Computed values

Q: What does r2SCAN give for Mg2ScRuO6 (C2, #5)?
A: The volume is 10.8 Å^3/atom.

Task: estimate the r2SCAN+U result for Rb3Mn4F12 (P4/mmm, #123).
Answer: volume 15.1 Å^3/atom